| formula | space group | case | functional | remark | result |
|---|---|---|---|---|---|
| hexagonal Co₃SiTa₂ | P6₃/mmc | Ga(Si), 1 in 6 | PET-OMat-S (machine-learned potential) | - | substitution energy 1.29 eV |
| Mg3Sc3Pd2Au | P-62m | (10-10) surface, 12.4 Å film | r2SCAN+SOC | doubtful: it includes the strain energy of another functional's geometry | surface formation energy 1.26 J/m² |